Simulation summary

Formula	Space group	Case	Method	Remark	Result
Ni2Al3	P-3m1	(11-21) surface, outer planes as cut: Al/Ni/Al/Ni at depths of 0.0/0.4/0.7/0.9 Å, axes: 4.0 × 4.0 × 4.9 Å	optB88-vdW//rev-vdW-DF2	not checked against measurements	E_surf 2.1 J/m^2
free-standing TiO2 in the rutile structure (P42/mnm, (110) slab, thickness = 6 cation layers)	-	2×1 in-plane supercell, unpassivated	one-shot HSE06 on r2SCAN+rVV10 orbitals and geometries	not checked against measurements	E_surf (mean of both faces) 0.5 J/m^2
unsupported ultrathin film of alpha-phase Ga2O3 (corundum, R-3c) consisting of 7 cation layers parallel to (01-12)	-	clean slab, indexed to a 5.0 × 5.0 × 13.4 Å bulk cell	LDA on r2SCAN+rVV10 geometries	not checked against measurements	E_surf (mean of both faces) 1.8 J/m^2; energy relative to the bulk β (C2/m) phase 420.4 meV per cation; energy of the crystal that it was cut from relative to the bulk β (C2/m) phase -6.1 meV per cation; vacuum-level difference ΔE_vac between the two sides (absolute value) 1.20 eV
a free-standing (101) film of 8 cation layers cut from non-polar orthorhombic (Pbcn) HfO2	-	indexed on a 4.9 × 5.7 × 5.2 Å cell, bare	one-shot HSE06 on r2SCAN+rVV10 orbitals and geometries	not checked against measurements	E_surf (mean of both faces) 1.6 J/m^2; relative energy ΔE referenced to monoclinic P21/c bulk 587.4 meV per cation; energy of the parent bulk crystal relative to the bulk monoclinic (P21/c) phase 65.4 meV per cation
a free-standing (110) film of 8 cation layers cut from monoclinic (P21/c) ZrO2	-	at -3% biaxial strain, bare	HSE06 on r2SCAN+rVV10 geometries	not checked against measurements	E_surf (mean of both faces, relative to the equally strained crystal) 1.5 J/m^2; energy relative to the unstrained bulk monoclinic (P21/c) phase 499.7 meV per cation; bulk energy change from the unstrained monoclinic (P21/c) phase to the parent crystal at the slab's strain 72.1 meV per cation; vacuum-level difference ΔE_vac between the two sides (absolute value) 0.00 eV
MoSi2	-	(4 3 -1) free surface, C11b structure, unreconstructed, vicinal to (110), lowest-energy edge termination in PBEsol at midway chemical potentials, whose least coordinated atom is Si with 5 neighbours, stoichiometric	LDA on rescaled PBEsol geometries	not checked against measurements	E_surf 2.6 J/m^2
WAl5	P6322	(10-11) surface, outer planes as cut: Al/Al/Al/Al at depths of 0.0/0.3/0.7/1.0 Å	rev-vdW-DF2	not checked against measurements	E_surf (at mid-range chemical potentials) 1.5 J/m^2; E_surf (Al-poor limit) 1.6 J/m^2; E_surf (Al-rich limit) 1.4 J/m^2
free-standing wz-AlN(0001) (bulk space group P6_3mc, thickness of 10 cation layers)	-	2×2 surface unit cell, area 33 Å², 3 F⁻ added to the positively charged face and an equal number of H⁺ to the negatively charged face	LDA on r2SCAN+rVV10 geometries	not checked against measurements	E_surf (mean of both faces, relative to the crystal and free HF at 0 K) -0.1 J/m^2; formation energy from bulk wurtzite (P63mc) and free HF molecules at 0 K -6.3 meV per cation; total-energy change per pair of compensating surface charges, relative to the bare film, with HF consumed (negative if favored) -5.421 eV
free-standing wz-ZnO(11-20) (bulk space group P6_3mc, thickness of 8 cation layers)	-	bare surfaces	r2SCAN on r2SCAN+rVV10 geometries	not checked against measurements	E_surf (mean of both faces) 1.2 J/m^2; relative energy (bulk P63mc wurtzite taken as zero) 264.9 meV per cation; vacuum-level difference ΔE_vac between the two sides (absolute value) 0.01 eV
substrate-free cubic CeO2 film (Fm-3m fluorite phase, (111) orientation, 5 cation layers)	-	surface loading of 1 NH3 for every 51 Å² of each face	one-shot HSE06 on r2SCAN+rVV10 orbitals and geometries	not checked against measurements	E_surf (mean of both faces, relative to the crystal and free NH3 at 0 K) 0.6 J/m^2; energy relative to the bulk cubic (fluorite, Fm-3m) phase and free NH3 at 0 K 203.9 meV per cation; total-energy change on adsorption per NH3 added to the pristine slab (negative if stabilizing) -0.518 eV
Rh	Fm-3m	(5 -1 1) free surface, unreconstructed (100) vicinal	r2SCAN+rVV10 on rescaled PBEsol geometries	not checked against measurements	E_surf 3.1 J/m^2
isolated GeO2(110) slab of 3 cation planes built from the α-PbO2-like Pbcn phase	-	clean slab, indexed to a 4.3 × 5.3 × 4.8 Å bulk cell	r2SCAN+rVV10	not checked against measurements	E_surf (mean of both faces) 1.7 J/m^2; E − E_bulk(rutile, P42/mnm) 673.6 meV per cation; relative energy of the corresponding bulk phase (bulk rutile, P42/mnm, taken as zero) 99.7 meV per cation; vacuum-level difference ΔE_vac between the two sides (absolute value) 0.00 eV
6-cation-layer free-standing (100) slab of C2/m θ-Al2O3	-	indexed on a 11.8 × 2.9 × 5.6 Å cell, 2×1 cell, with 1 × (O replaced by 2 F) on each face per 33 Å² cell	r2SCAN+rVV10	not checked against measurements	E_surf (mean of both faces, relative to the crystal and free HF and H2O at 0 K) 0.6 J/m^2; energy relative to the bulk α (corundum, R-3c) phase and free HF and H2O at 0 K 180.8 meV per cation; energy of the crystal that it was cut from relative to the bulk α (corundum, R-3c) phase 76.9 meV per cation; energy of the exchange reaction between the bare film and HF, evolving H2O, per O replaced by 2 F (negative if exothermic) -0.783 eV; vacuum-level difference ΔE_vac between the two sides (absolute value) 0.00 eV; change in ionization potential relative to the bare film (from the bulk VBM, averaged over both surfaces) 2.38 eV
TiN (335) surface	Fm-3m	unreconstructed vicinal with (111) terraces ending in N, next-to-lowest-energy edge termination in PBEsol with chemical potentials halfway between their limits, least coordinated site 3-coordinate Ti, 1.3 N missing per repeat compared with bulk and terraces	r2SCAN+rVV10 on rescaled PBEsol geometries	not checked against measurements; a single point with large forces left, so relaxing it would change the energy; run without spin, though a magnetic state lies lower	E_surf (chemical potentials midway between the pure elements' limits) 3.3 J/m^2
substrate-free Hf0.5Zr0.5O2 film 2 cation layers thick, cut parallel to the (101) plane of the tetragonal P42/nmc crystal	-	3.6 x 3.6 x 5.2 Å reference cell for hkl, interleaved Hf and Zr planes, uncovered surfaces	HSE06 on r2SCAN+rVV10 geometries	not checked against measurements	E_surf (mean of both faces) 1.1 J/m^2; relative energy ΔE referenced to monoclinic P21/c bulk 913.0 meV per cation; energy of the parent bulk crystal relative to the bulk monoclinic (P21/c) phase 124.8 meV per cation; vacuum-level difference ΔE_vac between the two sides (absolute value) 0.03 eV
Ni2Si (101) surface	Pnma	outer planes as cut: Ni/Ni/Si/Ni at depths of 0.0/0.9/1.1/1.4 Å, axes: 5.0 × 3.7 × 7.0 Å	optB88-vdW//rev-vdW-DF2	not checked against measurements	E_surf (at mid-range chemical potentials) 2.3 J/m^2
Ir (223) surface	Fm-3m	unreconstructed (111) vicinal	LDA on rescaled PBEsol geometries	not checked against measurements	E_surf 3.1 J/m^2
NiAl	Pm-3m	(2 -1 1) free surface, unreconstructed, vicinal to Al-ended (100), lowest-energy edge termination in PBEsol at midway chemical potentials, whose least coordinated atom is Al with 6 neighbours, stoichiometric	GGA-PBEsol	not checked against measurements	E_surf (chemical potentials midway between the pure elements' limits) 2.2 J/m^2
TiSi2 (110) surface	Fddd	outer planes as cut: Si2/Ti2/Si2/Si2 at depths of 0.0/0.7/1.4/2.1 Å, axes: 4.8 × 8.3 × 8.5 Å	RPBE//rev-vdW-DF2	not checked against measurements	E_surf 2.0 J/m^2